Simulation summary

Formula & Space group & System & Theory & Remark & Result \\
\hline
B4C & Cm & interstitial O & DD-RSH-CAM & - & d$_{min}$(O–B), q = 0 1.37 angstrom; d$_{min}$(O–B), q = -2 1.39 angstrom \\
CuAu-I Ga$_{0.5}$Al$_{0.5}$As & - & O interstitial defect ($\mathrm{O_{i}}$), an ordered alloy, with the pure elements as reservoirs & HSE06 hybrid DFT & a lower state may be missing; not checked against measurements & formation energy ΔE$_{f}$ with the Fermi level at the center of the bandgap -1.35 eV; most stable charge state with the Fermi level at midgap 0.00 e; ΔE$_{f}$(q = 0) with the Fermi energy at the VBM -1.35 eV; ΔE$_{f}$(q = -2) with the Fermi energy at the VBM 1.00 eV \\
one Ne atom on free-standing monolayer 1H-MoS2 with O in place of one S of the upper face & - & - & HSE06-D3(BJ) on r2SCAN+rVV10 geometries & r2SCAN+rVV10 missed its lab check on the few such cases measured; bonds of the sheet break open; new bonds form within the sheet; partly strain, at r2SCAN+rVV10's lattice constant & E$_{TS}$ − E$_{sheet}$ − E$_{gas}$ for permeation 8.30 eV \\
a-InGaZnO$_{4}$ & - & In atom (bonded to 6 O; 3.62 Å from the defect) at an O vacancy (charge +2; the missing O was bonded to 2 Ga and 1 Zn; nearest metals Zn at 1.9 Å, Ga at 2.1 Å, Ga at 2.7 Å, In at 3.6 Å and Ga at 3.8 Å) & r2SCAN meta-GGA & not checked against measurements; a learned potential made the glass; includes a lasting rearrangement of the glass; without the cell's charged background, about 0.2 eV higher per unit of positive charge; with the core hole its sign may differ & initial-state ΔBE(In 1s) vs. the In mean in the defect-free film -0.12 eV; initial-state chemical shift of the In 1s XPS binding energy from the same atom's defect-free value 0.06 eV \\
diamond-cubic Ge & Fd-3m & interstitial B, charge +1 & HSE06 (partly with r2SCAN force constants) + T-matrix & not checked against measurements; from a small supercell, whose images affect the defect strongly & resonance frequency for phonon scattering 4.1 THz \\
amorphous mixed oxide of indium, gallium and zinc in the atomic proportions 1:1:2 & - & In atom (bonded to 5 O at 2.07 to 2.27 Å), defect-free, quenched sample 5 & LAK on r2SCAN geometries & such values missed their lab check, which had only other elements; a learned potential made the glass & ¹¹⁵In quadrupole coupling C_Q (eQV_zz/h) -179 MHz \\
oxidation of the Si-Si bond in the silicon cluster model Si(OH)F$_{2}$-SiH$_{3}$ by H$_{2}$O$_{2}$ in aqueous solution & - & 3 further explicit waters, etchant at 1 mol/L, multistep oxidation & r2SCAN-D4/SMD//B3LYP-D4 & this method missed its lab check & free energy of the pre-reaction complex with respect to the isolated reactants at 25 °C 16.0 kJ mol⁻¹; ΔG(INT) vs. separated reactants (adduct, 25 °C) 30.3 kJ mol⁻¹; Gibbs free energy change from the separate reactants to transition state 2 (Si–O bond formation, Si–Si and O–O bond rupture, H transfer) at 25 °C 27.4 kJ mol⁻¹; relative Gibbs energy of the post-reaction complex (25 °C, separated reactants as zero) -520.8 kJ mol⁻¹ \\
N dangling bond (backed by three Ga) with added H near the interface of Al2O3 on GaN(0001) & - & 1.3 Å into the GaN from interface 2, the N face, (000-1), of GaN against Al2O3 & r2SCAN meta-GGA & one site in one model; this method missed its lab check & nitrogen-hydrogen bond length, charge state 0 1.021 angstrom; ω$_{e}$ of the N-H stretch, charge state 0 3435 1/cm; anharmonic nitrogen-hydrogen stretching wavenumber, charge 0 3287 1/cm; harmonic N-D stretch wavenumber at charge state 0 2510 1/cm; anharmonic N-D stretch wavenumber at charge state 0 2430 1/cm \\
InAs (indium(III) arsenide) & F$\bar{4}$3m, #216 & Shockley partial of 90° character, Burgers vector 1/6⟨112⟩, line along ⟨110⟩, glide plane (111), core structure: glide set, with the single-period reconstruction, dipole array with cores 21 Å apart & r2SCAN meta-GGA & not checked against measurements & most acute bond angle at the arsenic core 97 degrees; maximum bond angle at the As core 132 degrees; minimum Voronoi atomic volume deviation from the bulk value in the As dislocation core -5.7 %; upper limit of the per-atom Voronoi volume change with respect to the perfect crystal, As core 4.8 % \\
AsI$_{2}$ + I channel of gas-phase AsI$_{3}$ dissociation & - & - & ωB97M-V//ωB97X-D3(BJ) & not checked against measurements & bond dissociation energy D_0 1.75 eV \\
unsupported 2-cation-layer (100) slab cleaved from ferroelectric o-Hf$_{0.5}$Zr$_{0.5}$O$_{2}$ (Pca21) & - & polar axis c, Hf and Zr in alternate planes, bare, faces named by its polarization as cut & r2SCAN+rVV10 & not checked against measurements & ΔE$_{bulk}$ of the parent phase relative to the m-phase (P21/c) 38.7 meV per cation \\
gas-phase dissociation MoO(OEt)⁺ → MoO + OEt⁺ (rearranged) & - & - & ωB97M-V//ωB97X-D3(BJ) & not checked against measurements & D(0 K) 3.21 eV \\
CsCl-type IrAl(110) / about 10 Å of melt-quenched TaN / CsCl-type IrAl(110) junction & - & the lowest in energy of 3 small samples, listed from the bottom up, close-packed rows parallel & PBEsol + Landauer transport & the same calculation in r2SCAN missed its lab check on sharp joins of pure metals; a learned potential made the glass & Sharvin-corrected specific resistance 15.1 fΩ m²; mean reflection coefficient for electrons 83.1 %; areal Landauer conductance 0.05491 ×10¹⁵ S/m² \\
silicon (111) surface, fully hydrogen-terminated with one H per top Si atom, after adsorbing 1.7 H per nm² & - & removal of one surface atom as SiH2(g), 1.15 nm² cell & r2SCAN+rVV10 & not checked against measurements; a rebuilt layer, which a real surface needn't reach; an upper bound & E$_{rem}$, lowest value among the sites found, any ligands sourced from the surface 4.69 eV \\
peroxide O-O bond arising from self-trapping of holes (net charge +2) in the amorphous In$_{2}$O$_{3}$ network & - & on atoms within a few Å of an O site at the top of the valence band, originally bonded to In at 2.14 Å, In at 2.21 Å, In at 2.31 Å, In at 2.31 Å & r2SCAN meta-GGA & a learned potential made the glass; not checked against measurements, and a related check on crystals missed; a single hole may be bound too weakly; one site in one model; the holes would rather be in the valence band & trap depth E$_{c}$ − E$_{t}$ (1+/2+) 1.02 eV; trap level E$_{t}$ − E$_{v}$ (1+/2+) -0.07 eV \\
3C-silicon carbide & - & Na interstitial migration, path: the lowest for long-range travel, charge +1 & r2SCAN meta-GGA & not checked against measurements & ΔP$_{min}$, lowest principal value of the transition-state elastic dipole tensor less the orientational average of the ground-state one (P > 0 for expansion) -15.4 eV; intermediate principal value of the saddle-point elastic dipole tensor relative to the orientation-averaged ground state (positive = expansive) 9.8 eV; largest principal value of the saddle-point elastic dipole tensor relative to the orientationally averaged ground-state dipole tensor (positive for lattice expansion) 9.8 eV \\